formula & space group & method & r²SCAN bandgap excluding SOC [eV] & lab value \\
\hline
silver platinum selenide AgPt₂Se₃ & P3̄m1, No. 164 & r²SCAN & 0.29 & - \\
strontium thorium arsenide SrThAs₂ & R3̄m, No. 166 & r²SCAN & 0.68 & - \\
lithium phosphide Li₃P₁₁ & Cm, No. 8 & r²SCAN & 1.32 & - \\
Li2RaMg(PO4)2 & P-3 & r²SCAN & 6.10 & - \\
potassium zinc thallium antimonide KZn₂TlSb₂ & P3̄m1, No. 164 & r²SCAN & 0.74 & - \\
La₂SiCl₂ & P3̄m1, No. 164 & r²SCAN & 0.57 & - \\
C₁₇H₁₄O₃ & Cmc2₁, No. 36 & r²SCAN & 2.91 & - \\
C₂₁H₃₄O₄SSi & P1, No. 1 & r²SCAN & 3.96 & - \\
K₂CdP₂O₆ & C2/m, No. 12 & r²SCAN & 4.23 & - \\
rubidium palladium selenide Rb₂PdSe₁₆ & P4̄b2, No. 117 & r²SCAN & 1.12 & - \\
thallium cerium bromide Tl₂CeBr₆ & R3̄, No. 148 & r²SCAN & 1.35 & - \\
Hf3SiO8 & I-42m & r²SCAN & 5.15 & - \\
Sr3CrN4 & Pmn21 & r²SCAN & 1.68 & - \\
bismuth gallium hafnium oxide BiGaHfO₅ & C2/c, No. 15 & r²SCAN & 2.39 & - \\
CsKPbO3 & C2/c & r²SCAN & 1.82 & - \\
C5H4Cl2Cu3N3 & P21/m & r²SCAN & 0.91 & - \\
ordered MgSn₀.₅Ge₀.₅P₂ & I4̄, No. 82 & r²SCAN & 1.88 & - \\
zinc tin oxide ZnSnO₃ & R3̄c, No. 167 & r²SCAN & 2.02 & ZnSnO3 (phase not stated): band gap = 3.5 eV (1e+20 carriers per cm³) \\
SbOBr & C2/m & r²SCAN & 2.04 & - \\
lanthanum beryllium gallium oxide La₂BeGa₂O₇ & P4̄2₁m, No. 113 & r²SCAN & 4.46 & - \\
silver cadmium aluminum selenide AgCd₂AlSe₄ & I4̄2m, No. 121 & r²SCAN & 1.34 & - \\
C₁₆H₁₆NO₂Ru & P1̄, No. 2 & r²SCAN & 2.65 & - \\
aluminum sulfide Al₇S₁₀ & R32, No. 155 & r²SCAN & 3.09 & - \\
HgAlSeBr & P3m1, No. 156 & r²SCAN & 2.14 & - \\